DFT results

Compound	Case	Theory	Interatomic distance between bonded F and Al atoms [Å]	Height along the surface normal, measured from the adsorbate-free slab's topmost heavy atom [Å]
α-cristobalite SiO2(101) with 4.9 Q³ silanols/nm²	F atom (bonded to Al) of intact adsorbed AlF3, adsorption density 0.61 nm⁻²	r²SCAN+rVV10	1.64	2.7